Calculated properties

Q: What does DFT (r2SCAN) give for Ba2Ag4Zn3Sn (space group P-4m2)?
A: The elastic constant C11 is 83.0 GPa, the elastic constant C12 is 26.5 GPa, the elastic constant C13 is 46.7 GPa, the elastic constant C33 is 67.5 GPa, the elastic constant C44 is 19.6 GPa and the elastic constant C66 is 6.2 GPa.

Q: What does r²SCAN+rVV10 give for Ra2NH (space group P-3m1)?
A: The elastic constant C11 is 67.6 GPa, the elastic constant C12 is 36.2 GPa, the elastic constant C13 is 8.3 GPa, the elastic constant C33 is 57.0 GPa, the elastic constant C44 is 17.7 GPa and the elastic constant C14 is 3.7 GPa.

Task: estimate the DFT (r2SCAN) result for LaMg10Ag2 (space group Fmmm, no. 69).
Answer: elastic constant C11 86.0 GPa, elastic constant C12 28.3 GPa, elastic constant C13 24.7 GPa, elastic constant C22 80.5 GPa, elastic constant C23 33.5 GPa and elastic constant C33 80.4 GPa

Task: estimate the DFT (r2SCAN) result for ordered YIr2Ge0.5Si1.5 (space group P-4m2, no. 115).
Answer: elastic constant C11 272 GPa, elastic constant C12 148 GPa, elastic constant C13 146 GPa, elastic constant C33 286 GPa, elastic constant C44 71.2 GPa and elastic constant C66 74.9 GPa

Task: estimate the r²SCAN+rVV10 result for C8H8O4Zn (space group P-1, no. 2).
Answer: elastic constant C44 7.3 GPa, elastic constant C55 11.2 GPa, elastic constant C66 11.7 GPa, elastic constant C14 1.8 GPa, elastic constant C15 1.2 GPa and elastic constant C16 5.8 GPa

Q: What does r²SCAN+U give for NiAsO4 (space group I41md)?
A: The elastic constant C11 is 361 GPa, the elastic constant C12 is -3.5 GPa, the elastic constant C13 is 160 GPa, the elastic constant C33 is 459 GPa, the elastic constant C44 is 119 GPa and the elastic constant C66 is 30.9 GPa.

Task: estimate the r²SCAN+rVV10 result for Ba2Zn (space group I4/mmm, no. 139).
Answer: elastic constant C11 35.7 GPa, elastic constant C12 8.5 GPa, elastic constant C13 7.7 GPa, elastic constant C33 24.4 GPa, elastic constant C44 6.8 GPa and elastic constant C66 12.2 GPa

Task: estimate the r²SCAN+U result for FeScF5 (space group P21/c, no. 14).
Answer: elastic constant C11 62.1 GPa, elastic constant C12 39.7 GPa, elastic constant C13 8.9 GPa, elastic constant C22 68.2 GPa, elastic constant C23 13.4 GPa and elastic constant C33 83.6 GPa

Q: What does DFT (r2SCAN) give for Ba2Ag3In (space group Cm)?
A: The elastic constant C46 is 4.9 GPa.

Q: What does r²SCAN+rVV10 give for Sr2CdAsP (space group Cmc21, no. 36)?
A: The elastic constant C44 is 25.1 GPa, the elastic constant C55 is 37.6 GPa and the elastic constant C66 is 37.2 GPa.

Q: What does DFT (r2SCAN) give for LiC2HO4·H2O (space group P1, no. 1)?
A: The elastic constant C24 is 14.6 GPa, the elastic constant C25 is -3.3 GPa, the elastic constant C26 is -35.5 GPa, the elastic constant C34 is 3.8 GPa, the elastic constant C35 is 9.8 GPa and the elastic constant C36 is -5.1 GPa.

Task: estimate the r²SCAN+rVV10 result for Ba4TaP4 (space group P42/nmc, no. 137).
Answer: elastic constant C11 59.4 GPa, elastic constant C12 44.5 GPa, elastic constant C13 28.3 GPa, elastic constant C33 74.4 GPa, elastic constant C44 17.4 GPa and elastic constant C66 32.1 GPa